Computed values

With ensemble Monte Carlo (on r2SCAN's valleys corrected by HSE06), we obtain for AlGeP in P3m1 a relative decrease in electron velocity between the peak-velocity field and twice that field at 600 K of 10 %, a maximum electron drift velocity (T = 600 K) of 0.665 10⁷ cm/s, a field required for 90% of maximum electron velocity at 600 K of 91 kV/cm, an electron mobility parallel to the electric field at 600 K (Monte Carlo) of 110 cm²/Vs, an average carrier energy for electrons at 600 K under a 100 kV/cm applied field of 0.152 eV and a mean electron velocity over the first 50 nm of travel (E = 100 kV/cm, T = 600 K) of 0.63 10⁷ cm/s.
With ensemble Monte Carlo (on r2SCAN's valleys corrected by HSE06), we obtain for chalcopyrite BeSiAs2 in I-42d a relative decrease in electron velocity between the peak-velocity field and twice that field at 600 K of 7 %, a maximum electron drift velocity (T = 600 K) of 0.755 10⁷ cm/s, a field required for 90% of maximum electron velocity at 600 K of 90 kV/cm, an electron mobility parallel to the electric field at 600 K (Monte Carlo) of 150 cm²/Vs, an average carrier energy for electrons at 600 K under a 100 kV/cm applied field of 0.160 eV and a mean electron velocity over the first 50 nm of travel (E = 100 kV/cm, T = 600 K) of 0.73 10⁷ cm/s.